We ran DFT (r2SCAN) on Fe₃GaSi₂ [P3̄m1, trigonal] (elements: metals) and found that its energy of the cheapest swap of two unlike atoms is -0.08 eV.